1. HfZrO4 (Cmmm), +1.5% biaxial strain in the (001) plane, other dimensions held: DFT-PBE (remark: without LO-TO splitting) highest zone-center phonon 728 cm-1
2. cubic Cs$_2$SnBr$_6$ (Fm$\bar{3}$m, no. 225), at the lattice parameters of Cs$_2$SnI$_6$: DFT (LDA) (remark: without LO-TO splitting) highest zone-center phonon 205 cm-1
3. cubic Mg$_3$AsH$_3$ (Pm$\bar{3}$m, no. 221): DFT-PBEsol (remark: without LO-TO splitting) highest zone-center phonon 601 cm-1
4. tetragonal Ga$_3$Al (I4/mmm, no. 139), under 4 GPa: DFT (LDA) (remark: without LO-TO splitting) highest zone-center phonon 224 cm-1